First-principles data

[r²SCAN] WTiSi2C4 (P3m1, No. 156): electronic DOS in a window of about ±0.2 eV centered on the Fermi energy = 0.284 states/eV per atom